Nb at the Σ11 (113)[1-10] symmetric tilt grain boundary in bcc Mo, one solute atom per 0.99 nm² / r²SCAN (remark: only its sign was checked against measurements) / Rice-Wang strengthening energy per solute atom (positive = strengthening, negative = embrittling), solute left at its as-cleaved site 0.48 eV / change in work of separation per area, solute retained at the site exposed by cleavage 0.08 J/m^2
Al at the Σ13 (320)[001] symmetric tilt grain boundary in fcc Cu, one solute atom per 0.69 nm² / RPBE (remark: only its sign in r2SCAN was checked against measurements) / Rice-Wang strengthening energy per solute atom (positive = strengthening, negative = embrittling), solute left at its as-cleaved site 0.24 eV